{"compound": "FrLiHgSe2", "space_group": "I-4m2", "method": "GGA-PBEsol", "elastic constant C33 [GPa]": 35.40, "elastic constant C44 [GPa]": 14.54, "Poisson's ratio (Hill average)": 0.252, "longitudinal speed of sound in a polycrystal [km/s]": 2.560, "transverse speed of sound in a polycrystal [km/s]": 1.474, "elastic Debye temperature [K]": 160.1}
{"compound": "tantalum diboride (TaB2)", "space_group": "I41/amd", "method": "GGA-PBEsol", "elastic constant C33 [GPa]": 653.8, "elastic constant C44 [GPa]": 223.9, "Poisson's ratio (Hill average)": 0.224, "longitudinal speed of sound in a polycrystal [km/s]": 7.011, "transverse speed of sound in a polycrystal [km/s]": 4.182, "elastic Debye temperature [K]": 662.0, "measured": "TaB2 (P6/mmm): Debye temperature 545 K"}
{"compound": "Sc3Zn4Sn2", "space_group": "P-62m", "method": "r²SCAN", "elastic constant C33 [GPa]": 140.6, "elastic constant C44 [GPa]": 72.51, "Poisson's ratio (Hill average)": 0.254, "longitudinal speed of sound in a polycrystal [km/s]": 4.952, "transverse speed of sound in a polycrystal [km/s]": 2.843, "elastic Debye temperature [K]": 352.5}
{"compound": "SnGeSiO6", "space_group": "P312", "method": "GGA-PBEsol", "elastic constant C33 [GPa]": 338.3, "elastic constant C44 [GPa]": 137.3, "Poisson's ratio (Hill average)": 0.261, "longitudinal speed of sound in a polycrystal [km/s]": 8.262, "transverse speed of sound in a polycrystal [km/s]": 4.700, "elastic Debye temperature [K]": 729.0}
{"compound": "InAl3N2As2", "space_group": "P3m1", "method": "GGA-PBEsol", "elastic constant C33 [GPa]": 195.5, "elastic constant C44 [GPa]": 34.81, "Poisson's ratio (Hill average)": 0.327, "Vickers hardness (empirical estimate) [GPa]": 5.778, "longitudinal speed of sound in a polycrystal [km/s]": 5.791, "transverse speed of sound in a polycrystal [km/s]": 2.934}
{"compound": "KCaBiI6", "space_group": "P312", "method": "GGA-PBEsol", "elastic constant C33 [GPa]": 9.95, "elastic constant C44 [GPa]": 3.80, "Poisson's ratio (Hill average)": 0.343, "longitudinal speed of sound in a polycrystal [km/s]": 1.867, "transverse speed of sound in a polycrystal [km/s]": 0.913, "elastic Debye temperature [K]": 85.83}
{"compound": "Mg5AgZn2", "space_group": "I4/mcm", "method": "GGA-PBEsol", "elastic constant C33 [GPa]": 62.06, "elastic constant C44 [GPa]": 29.34, "Poisson's ratio (Hill average)": 0.278}
{"compound": "TiRh2Al3", "space_group": "P4/mmm", "method": "GGA-PBEsol", "elastic constant C33 [GPa]": 203.7, "elastic constant C44 [GPa]": 122.7, "Poisson's ratio (Hill average)": 0.268, "longitudinal speed of sound in a polycrystal [km/s]": 6.598, "transverse speed of sound in a polycrystal [km/s]": 3.713, "elastic Debye temperature [K]": 509.6}
{"compound": "La2Ni2O5", "space_group": "P42/m", "method": "GGA-PBEsol", "elastic constant C33 [GPa]": 302.4, "elastic constant C44 [GPa]": 52.02, "Poisson's ratio (Hill average)": 0.314, "longitudinal speed of sound in a polycrystal [km/s]": 5.800, "transverse speed of sound in a polycrystal [km/s]": 3.018, "elastic Debye temperature [K]": 429.7}
{"compound": "ZrIr2Cu", "space_group": "P4/mmm", "method": "GGA-PBEsol", "elastic constant C33 [GPa]": 343.7, "elastic constant C44 [GPa]": 124.9, "Poisson's ratio (Hill average)": 0.303}
{"compound": "NaBaNb2O6", "space_group": "P4/mmm", "method": "HSEsol", "elastic constant C33 [GPa]": 419.2, "elastic constant C44 [GPa]": 92.28, "Poisson's ratio (Hill average)": 0.267}
{"compound": "Ti2FePtSb2", "space_group": "I-42d", "method": "GGA-PBEsol", "elastic constant C33 [GPa]": 247.7, "elastic constant C44 [GPa]": 67.84, "Poisson's ratio (Hill average)": 0.316, "longitudinal speed of sound in a polycrystal [km/s]": 5.184, "transverse speed of sound in a polycrystal [km/s]": 2.690, "elastic Debye temperature [K]": 342.2}
{"compound": "Ca3Cu7Zn2", "space_group": "R-3m", "method": "r²SCAN", "elastic constant C33 [GPa]": 134.8, "elastic constant C44 [GPa]": 30.88, "Poisson's ratio (Hill average)": 0.357, "longitudinal speed of sound in a polycrystal [km/s]": 4.388, "transverse speed of sound in a polycrystal [km/s]": 2.067, "elastic Debye temperature [K]": 273.4}
{"compound": "Y4InS3", "space_group": "I4/mmm", "method": "r²SCAN", "elastic constant C33 [GPa]": 193.2, "elastic constant C44 [GPa]": 33.93, "Poisson's ratio (Hill average)": 0.243, "longitudinal speed of sound in a polycrystal [km/s]": 5.356, "transverse speed of sound in a polycrystal [km/s]": 3.121, "elastic Debye temperature [K]": 360.0}
{"compound": "CsPdO6I", "space_group": "P312", "method": "GGA-PBEsol", "elastic constant C33 [GPa]": 56.94, "elastic constant C44 [GPa]": 11.79, "Poisson's ratio (Hill average)": 0.310, "longitudinal speed of sound in a polycrystal [km/s]": 4.135, "transverse speed of sound in a polycrystal [km/s]": 2.169, "elastic Debye temperature [K]": 278.8}
{"compound": "Ge13Si", "space_group": "R3", "method": "GFN1-xTB (tight binding)", "elastic constant C33 [GPa]": 118.8, "elastic constant C44 [GPa]": 29.37, "Poisson's ratio (Hill average)": 0.295, "Vickers hardness (empirical estimate) [GPa]": 4.872}
{"compound": "Y5P4S", "space_group": "I4/m", "method": "GGA-PBEsol", "elastic constant C33 [GPa]": 232.2, "elastic constant C44 [GPa]": 47.97, "Poisson's ratio (Hill average)": 0.221, "longitudinal speed of sound in a polycrystal [km/s]": 6.279, "transverse speed of sound in a polycrystal [km/s]": 3.760, "elastic Debye temperature [K]": 444.1}
{"compound": "La3In2Ga", "space_group": "P-3m1", "method": "GGA-PBEsol", "elastic constant C33 [GPa]": 112.9, "elastic constant C44 [GPa]": 21.24, "Poisson's ratio (Hill average)": 0.316, "longitudinal speed of sound in a polycrystal [km/s]": 3.502, "transverse speed of sound in a polycrystal [km/s]": 1.815, "elastic Debye temperature [K]": 198.5}
{"compound": "HfSn2S3Se3", "space_group": "R3", "method": "rVV10", "elastic constant C33 [GPa]": 32.30, "elastic constant C44 [GPa]": 7.39, "Poisson's ratio (Hill average)": 0.298}
{"compound": "MoIr2Rh4Ga", "space_group": "P4/mmm", "method": "GGA-PBEsol", "elastic constant C33 [GPa]": 474.1, "elastic constant C44 [GPa]": 207.6, "highest zone-centre vibration of the computed cell [cm⁻¹]": 257.2, "energy of mixing from MoRh6Ga and MoIr6Ga in the P4/mmm structure [meV/atom]": 1.694, "Poisson's ratio (Hill average)": 0.283, "longitudinal speed of sound in a polycrystal [km/s]": 5.850}
{"compound": "Sr2MgIr4Sn3", "space_group": "P-4m2", "method": "GGA-PBEsol", "elastic constant C33 [GPa]": 168.6, "elastic constant C44 [GPa]": 35.72, "Poisson's ratio (Hill average)": 0.354}
{"compound": "ScMo2Al4", "space_group": "I4/mmm", "method": "HISS", "elastic constant C33 [GPa]": 376.9, "elastic constant C44 [GPa]": 83.82, "Poisson's ratio (Hill average)": 0.225, "longitudinal speed of sound in a polycrystal [km/s]": 7.645, "transverse speed of sound in a polycrystal [km/s]": 4.557, "elastic Debye temperature [K]": 593.0}
{"compound": "TiCrN", "space_group": "P4/nmm", "method": "GGA-PBEsol", "elastic constant C33 [GPa]": 528.2, "elastic constant C44 [GPa]": 134.6, "Poisson's ratio (Hill average)": 0.249, "longitudinal speed of sound in a polycrystal [km/s]": 8.961, "transverse speed of sound in a polycrystal [km/s]": 5.179, "elastic Debye temperature [K]": 791.6}
{"compound": "AlB2-type yttrium diboride", "method": "GGA-PBEsol", "elastic constant C33 [GPa]": 350.3, "elastic constant C44 [GPa]": 171.8, "Poisson's ratio (Hill average)": 0.146, "longitudinal speed of sound in a polycrystal [km/s]": 8.640, "transverse speed of sound in a polycrystal [km/s]": 5.561, "elastic Debye temperature [K]": 797.9}
{"compound": "SrY2S3", "space_group": "P-3m1", "method": "GGA-PBEsol", "elastic constant C33 [GPa]": 130.9, "elastic constant C44 [GPa]": 69.97, "Poisson's ratio (Hill average)": 0.267, "longitudinal speed of sound in a polycrystal [km/s]": 5.633, "transverse speed of sound in a polycrystal [km/s]": 3.176, "elastic Debye temperature [K]": 375.1}
{"compound": "MgPbP2", "space_group": "I-42d", "method": "r²SCAN", "elastic constant C33 [GPa]": 77.12, "elastic constant C44 [GPa]": 35.66, "Poisson's ratio (Hill average)": 0.300, "longitudinal speed of sound in a polycrystal [km/s]": 4.381, "transverse speed of sound in a polycrystal [km/s]": 2.341, "elastic Debye temperature [K]": 261.4}
{"compound": "W3Si4", "space_group": "I4/mmm", "method": "GGA-PBEsol", "elastic constant C33 [GPa]": 501.1, "elastic constant C44 [GPa]": 223.1, "Poisson's ratio (Hill average)": 0.193, "longitudinal speed of sound in a polycrystal [km/s]": 6.576, "transverse speed of sound in a polycrystal [km/s]": 4.055, "elastic Debye temperature [K]": 557.0}
{"compound": "La2Pd2Sn", "space_group": "P4/mbm", "method": "GGA-PBEsol", "elastic constant C33 [GPa]": 119.8, "elastic constant C44 [GPa]": 38.88, "Poisson's ratio (Hill average)": 0.331, "longitudinal speed of sound in a polycrystal [km/s]": 3.874, "transverse speed of sound in a polycrystal [km/s]": 1.946, "elastic Debye temperature [K]": 225.9}
{"compound": "Y2AgSn", "space_group": "P4/mmm", "method": "GGA-PBEsol", "elastic constant C33 [GPa]": 86.43, "elastic constant C44 [GPa]": 41.18, "Poisson's ratio (Hill average)": 0.344}
{"compound": "Ta5W4Al", "space_group": "P4/mmm", "method": "GGA-PBEsol", "elastic constant C33 [GPa]": 365.7, "elastic constant C44 [GPa]": 81.64, "Poisson's ratio (Hill average)": 0.335, "longitudinal speed of sound in a polycrystal [km/s]": 4.599, "transverse speed of sound in a polycrystal [km/s]": 2.289, "elastic Debye temperature [K]": 300.3}
{"compound": "Zn4Se2STe", "space_group": "I-42m", "method": "GGA-PBEsol", "elastic constant C33 [GPa]": 88.29, "elastic constant C44 [GPa]": 40.08, "highest zone-centre vibration of the computed cell [cm⁻¹]": 298.8, "energy of mixing from Zn4Se3Te and Zn4S3Te in the I-42m structure [meV/atom]": -2.516, "Poisson's ratio (Hill average)": 0.305, "longitudinal speed of sound in a polycrystal [km/s]": 4.415}
{"compound": "In2CrAlO6", "space_group": "R3", "method": "GGA-PBEsol", "elastic constant C33 [GPa]": 227.5, "elastic constant C44 [GPa]": 95.67, "largest spin moment on one atom [μB]": 2.772, "magnetocrystalline anisotropy (positive for an easy axis) [meV/atom]": 0.002, "magnetocrystalline anisotropy per volume (positive for an easy axis) [MJ/m³]": 0.030, "orbital moment of the most magnetic element [μB]": -0.035}